{"compound": "RhScTe", "space_group": "#216", "system": "ε_biax = +2.25% in the (001) plane, all other strains zero", "method": "PET-MAD-S 1.6+D3(BJ) (machine-learned potential)", "E_strained − E_unstrained [meV/atom]": 16.46, "mean in-plane stress σ_∥ (positive = tensile) [GPa]": 5.473}
{"compound": "Cd6SeTe5", "space_group": "#157", "method": "DFT (PBEsol)", "volume [Å3/atom]": 33.1}
{"compound": "Sc3AlSi2", "space_group": "Immm", "method": "optB86b-vdW", "N(E) within ~0.4 eV of E_F [states/eV per atom]": 0.571}
{"compound": "CoNb2Ru3", "space_group": "#166", "method": "HSE03", "volume [Å3/atom]": 14.4}
{"compound": "Sr2Zn3", "space_group": "#164", "method": "rSCAN", "remark": "doubtful: it includes the strain energy of another functional's geometry", "E_f [eV per atom]": -0.19}
{"compound": "Mg4IrCu", "space_group": "I422", "system": "at 5 GPa", "method": "vdW-DF-cx", "volume [Å3/atom]": 17.1}
{"compound": "InLuScZn", "space_group": "#139", "method": "HSE06 hybrid DFT", "N(E) within ~0.4 eV of E_F [states/eV per atom]": 0.479, "G_VRH [GPa]": 39.59, "Hill-averaged Young's modulus [GPa]": 99.85, "Γ-point frequency of the computational cell's topmost phonon branch [cm^-1]": 205.9, "mixing energy relative to Sc2ZnIn and Lu2ZnIn in the P4/mmm structure [meV/atom]": 9.912, "Poisson's ratio (Hill)": 0.261}
{"compound": "SrNiSi", "space_group": "P4/nmm", "system": "+1% biaxial strain in the (001) plane", "method": "HISS", "volume [Å3/atom]": 24.2}
{"compound": "Mo2PdTi3", "space_group": "#123", "method": "revTPSS", "N(E) within ~0.2 eV of E_F [states/eV per atom]": 1.047}
{"compound": "AsCa2O7V", "space_group": "#8", "system": "uniaxial [100] strain of +0.5%", "method": "HSE06 hybrid DFT", "calculated lowest direct band-gap energy E_dir [eV]": 5.405}
{"compound": "ordered Mg0.5Hg0.5Se", "space_group": "#166", "method": "SG4", "volume [Å3/atom]": 27.8}
{"compound": "Al2LaSi2", "space_group": "#164", "system": "(0001)-plane biaxial strain: +1%", "method": "HISS", "N(E) within ~0.2 eV of E_F [states/eV per atom]": 0.313, "E_strained − E_unstrained [meV/atom]": 1.978, "mean in-plane stress σ_∥ (positive = tensile) [GPa]": 1.389}